Q: What does DFT-r2SCAN give for Mn3Ga4 (C2/m, monoclinic) (remark: the magnetic order is undecided)?
A: The net magnetic moment is 0.00 μB/atom.

Q: What does DFT-r2SCAN give for GeSiS3 (P21/c, monoclinic)?
A: The net magnetic moment is 0.00 μB/atom.

Task: estimate the r2SCAN+rVV10 result for Li7BiS2 (I41md).
Answer: net magnetic moment 0.00 μB/atom

Task: estimate the DFT-r2SCAN result for Hf10C9 (P-1, triclinic).
Answer: net magnetic moment 0.00 μB/atom

Q: What does r2SCAN+rVV10 give for Mg3ZnN2F2 (Imm2, orthorhombic)?
A: The net magnetic moment is 0.00 μB/atom.

Q: What does DFT-r2SCAN give for Ni2Ir5Au2 (P-3m1) (remark: the magnetic order is undecided)?
A: The net magnetic moment is 0.00 μB/atom.

Task: estimate the DFT-r2SCAN result for Sr4Ta6O19 (I23).
Answer: net magnetic moment 0.00 μB/atom

Q: What does DFT-r2SCAN give for MgTi3Ta2C6 (C2/m, monoclinic)?
A: The net magnetic moment is 0.00 μB/atom.